[hybrid DFT (HSE06)] Ge dangling bond with O_3 back-bonding and an added F, near the GeO2-on-Ge(001) interface, 3.6 angstroms inside the GeO2 (amorphous) from interface 2 (remark: one site in one model; the site was built around H, so may be tight; a lower structure may be missing; not checked against measurements): binding energy (positive if bound) relative to interstitial F 4.5 Å into the amorphous GeO2 (Fermi level at the VBM of Ge) = 2.47 eV, binding energy (positive if bound) relative to interstitial F 4.5 Å into the amorphous GeO2 (Fermi level at the CBM of Ge) = 1.78 eV